Computed values

When chlorine substituting for oxygen in amorphous InGaZnO<sub>4</sub> (O site originally coordinated by Ga (1.83 Å) and two Zn (1.93 and 1.96 Å)) is calculated with r2SCAN meta-GGA (remark: a learned potential made the glass; not checked against measurements; one site in one model), the O vacancy filling energy relative to ½Cl<sub>2</sub> (q = 0 empty, q = +1 filled, E<sub>F</sub> at the CBM, negative if exothermic) is -2.72 eV and the O vacancy filling energy relative to ½Cl<sub>2</sub> (q = +2 empty, q = +1 filled, E<sub>F</sub> at the CBM, negative if exothermic) is -1.76 eV.